First-principles data

MS-B86bl predicts that Mg5Au (P4/mmm) has a volume of 22 Å^3/atom.
hybrid DFT (HSE06) predicts that trigonal sodium scandium selenide NaScSe2 (P-3m1) has a formation enthalpy of -1.8 eV/atom.
SOGGA predicts that hexagonal zirconium platinum germanide ZrPtGe (P63mc) has an average DOS within approximately ±0.2 eV of the Fermi level of 0.261 states/eV per atom.
hybrid DFT (HSE06) gives Li3BrICl (Cc) (+1.5% biaxial strain in the (100) plane, other dimensions held) a calculated energy gap of 5.4 eV.
DFT-PBEsol gives tetragonal MgAg2GeS4 (I-4) a volume of 22 Å^3/atom.
DFT-PBEsol predicts that cubic TiRhNiAl intermetallic (F-43m) has an average DOS within approximately ±0.2 eV of the Fermi level of 0.875 states/eV per atom, a mean Fermi speed of 2.753 10⁵ m/s, a polycrystalline shear modulus in the Voigt-Reuss-Hill approximation of 43.48 GPa, a Young's modulus (Voigt–Reuss–Hill average) of 121.4 GPa, a c11 of 208.8 GPa and a c12 of 188.0 GPa.
N12 predicts that trigonal In2AlP2As (P3m1) has a lowest optical phonon frequency at Γ (imaginary shown as negative) of 52.15 cm^-1.
MACE-MPA-0 (machine-learned potential) predicts that orthorhombic tin lead silicide Sn3Pb2Si3 (Amm2) (remark: without LO-TO splitting) has a highest-frequency Γ mode without LO–TO splitting of 308 cm^-1.
hybrid DFT (HSE06) predicts that monoclinic lutetium indium niobium oxide LuInNb2O8 (Cm) has a volume of 14 Å^3/atom.
DFT (r2SCAN) gives monoclinic cesium gold telluride CsAuTe3 (C2/c) a volume of 40 Å^3/atom.
DFT-PBEsol predicts that K3HCl2 (P-3m1) (+1.5% uniaxial strain along [11-20], other dimensions held) has a lowest optical phonon frequency at Γ (imaginary shown as negative) of 63.90 cm^-1, a mean clamped-ion dielectric constant of 2.499 and a long-wavelength refractive index n∞ averaged over polarisation directions of 1.581.
DFT-PBEsol predicts that Zr2AlN (R3m) has an average DOS within approximately ±0.2 eV of the Fermi level of 0.418 states/eV per atom, a mean Fermi speed of 4.238 10⁵ m/s, a polarization-averaged intraband plasma energy of 3.776 eV, an unscreened plasma energy in the basal plane of 4.080 eV, an unscreened plasma frequency along c of 3.081 eV and a product of resistivity and electron mean free path, averaged over directions of 16.60 10⁻¹⁶ Ω m².
MACE-MPA-0+D3(BJ) (machine-learned potential) gives monoclinic gallium selenide Ga2Se5 (C2/m) a formation enthalpy of -0.4 eV/atom.
DFT-PBEsol predicts that orthorhombic GaAlAsSb (Pmm2) (at 4.5 GPa) has a volume of 24 Å^3/atom.
DFT (LDA) gives rock-salt PbSe (-3.6% uniaxial strain along [111]) a lowest optical phonon frequency at Γ (imaginary shown as negative) of 55.97 cm^-1.
hybrid DFT (HSE06) gives orthorhombic Y3PS2 (Immm) a formation enthalpy of -2.2 eV/atom.
PET-OMAD-S (machine-learned potential) gives trigonal Nb2Ru intermetallic (P-3m1) (at 8 GPa) (remark: without LO-TO splitting) a highest-frequency Γ mode without LO–TO splitting of 249 cm^-1.
hybrid DFT (HSE06) predicts that tetragonal In4As2PSb (I-4) has a lowest optical phonon frequency at Γ (imaginary shown as negative) of 54.47 cm^-1.
DFT (r2SCAN) predicts that orthorhombic Mg2GeO4 (Imma) has a conduction-band effective mass of 0.38 m0.
SevenNet-l3i5 (machine-learned potential) predicts that orthorhombic RbKLiTiOF5 (Imm2) has a bulk modulus B of 41 GPa.
DFT (r2SCAN) predicts that orthorhombic titanium silver boride TiAgB (Cmcm) (+2.4% biaxial strain in the (100) plane, other dimensions held) has a mean NN distance of 2.214 angstrom, a minimum first-shell coordination distance d_min of B of 1.790 angstrom and a maximum first-shell bond length around boron of 1.790 angstrom.
DFT (r2SCAN) gives LaNi3ZnAl (P2/m) an average DOS within approximately ±0.2 eV of the Fermi level of 0.709 states/eV per atom, a polarization-averaged intraband plasma energy of 4.271 eV and a product of resistivity and electron mean free path, averaged over directions of 12.38 10⁻¹⁶ Ω m².
DFT-PBEsol predicts that monoclinic vanadium tungsten nitride VW2N3 (Cm) has a bulk modulus B of 392 GPa.
vdW-DF3-opt1 predicts that antiperovskite Ti3InN (-2% biaxial strain in the (001) plane) has a calculated energy gap of 0.0 eV.
hybrid DFT (HSE06) gives tetragonal CaAgSn3 intermetallic (I4mm) (on the lattice of BaAgSn3) a calculated energy gap of 0.0 eV.
hybrid DFT (HSE06) gives In2Ga2AsSb3 (Pmm2) a volume of 30 Å^3/atom.
DFT (r2SCAN) predicts that trigonal yttrium indium gallium arsenide Y2In3Ga3As8 (P3m1) has a volume of 28 Å^3/atom.
HISS gives trigonal SnHfS2Se2 (P3m1) (on the lattice of SnPtS2Se2) a calculated energy gap of 1.5 eV.
DFT (LDA) gives hexagonal titanium nickel silicide TiNiSi (P-62m) (remark: doubtful: it includes the strain energy of another functional's geometry) a formation enthalpy of -0.9 eV/atom.
HSE06+BSE predicts that isokite (CaMgPO4F) (+2.25% shear strain between [100] and [010]) has an EB of the lowest-lying direct exciton of 1.032 eV and a n_BSE(589 nm) of 1.700. Experimentally, unstrained CaMgPO4F (isokite, C2/c) has a refractive index of 1.594 (at 589 nm, monoclinic).
HSEsol predicts that MnTe2 (P63/mmc) (remark: not the ground state) has a net spin moment of 1.1 μB per atom.
DFT-PBEsol gives hexagonal molybdenum nitride MoN (P63/mmc) (+1.5% uniaxial strain along [0001], other dimensions held) an average DOS within approximately ±0.2 eV of the Fermi level of 0.386 states/eV per atom, a ΔE vs. the undeformed cell of 5.573 meV/atom and a σ_uniaxial (tensile > 0) of 11.87 GPa.